Computed values

Compound, Space group, Theory, Mean net atomic charge of Hf from Bader analysis [e], Mean net atomic charge of Rh from Bader analysis [e], Mean net atomic charge of Au from Bader analysis [e]
HfRhAu₂, Pmmn, r2SCAN meta-GGA, 1.88, -0.63, -0.63